DFT results

crystal & symmetry & functional & result \\
\hline
Ba₃Mn₂TiO₉ & P6₃/mmc & HSE06 & calculated least direct gap 3.56 eV \\
Mo₂(PO₄)(P₂O₇) & C2 & r2SCAN+U & calculated least direct gap 1.16 eV \\
Pu₂SeF₄ & R-3m & HSE06 & calculated least direct gap 2.30 eV \\
Au₂InGaO₆ & C2/c & HSE06 & calculated least direct gap 2.78 eV; calculated band gap with spin-orbit coupling 2.72 eV; calculated least direct gap with spin-orbit coupling 2.78 eV \\
AsP₃ & Cm & HSE06 & calculated least direct gap 0.76 eV; calculated band gap with spin-orbit coupling 0.55 eV; calculated least direct gap with spin-orbit coupling 0.74 eV \\
La₃BC₃ & Cmcm & HSE06 & calculated least direct gap 0.23 eV; calculated band gap with spin-orbit coupling 0.23 eV; calculated least direct gap with spin-orbit coupling 0.23 eV \\
C₁₆H₁₆O₅ & P2₁ & HSE06 & calculated least direct gap 4.11 eV; calculated band gap with spin-orbit coupling 4.08 eV \\
C₂₆H₃₄Br₂N₂ & P-1 & HSE06 & calculated least direct gap 4.75 eV; calculated band gap with spin-orbit coupling 4.73 eV \\
Na₃Bi₂ScO₆ & C2/m & HSE06 & calculated least direct gap 2.72 eV; calculated band gap with spin-orbit coupling 2.39 eV; calculated least direct gap with spin-orbit coupling 2.39 eV \\
ScTi₂VO₆ & P1 & r2SCAN+U & calculated least direct gap 1.10 eV \\
UTeO₆ & P2₁/c & HSE06 & calculated least direct gap 3.30 eV; calculated band gap with spin-orbit coupling 3.03 eV; calculated least direct gap with spin-orbit coupling 3.09 eV \\
SrV₃O₇ & Pmmn & HSE06 & calculated least direct gap 3.82 eV \\
LaSAt & R-3m & HSE06 & calculated least direct gap 3.61 eV; calculated band gap with spin-orbit coupling 2.60 eV; calculated least direct gap with spin-orbit coupling 3.09 eV \\
BaLaCuCmO₅ & Cmmm & HSE06 & calculated least direct gap 3.35 eV \\
MgICl & P21/m & HSE06 & calculated least direct gap 4.66 eV; calculated band gap with spin-orbit coupling 4.48 eV; calculated least direct gap with spin-orbit coupling 4.48 eV \\
Mg5VO6 & C2/m & GW (G0W0@r2SCAN) & calculated least direct gap 3.93 eV; calculated band gap with spin-orbit coupling 3.86 eV; quasiparticle weight at valence top 0.77; quasiparticle weight at conduction bottom 0.85 \\